Calculated properties

Crystal & Space group & Theory & Formation enthalpy [eV/atom] \\
\hline
orthorhombic ScAlO$_3$ (scandium aluminum oxide) & Imma & PBEsol & -3.32 \\
orthorhombic CSi$_3$O$_8$ & Cmmm & PBEsol & -1.98 \\